Computed values

[r2SCAN meta-GGA] SrRuSn₂(041) in Cmcm: specific surface energy = 0.8 J/m²
[r²SCAN+rVV10] Y₂Mg₂Si₂Te(01-15) in R-3m: specific surface energy = 0.8 J/m²
[r²SCAN+rVV10] BaSb2Te4 in C2/m, (10-1) surface: specific surface energy = 0.2 J/m²
[DFT (PBEsol)] Pd6In2B in P63mc, (10-11) surface: specific surface energy = 1.5 J/m²